r2SCAN+U gives CaAgVO₄ (calcium silver vanadium oxide) (space group Pnma) a magnetic moment of 0.00 μB per atom.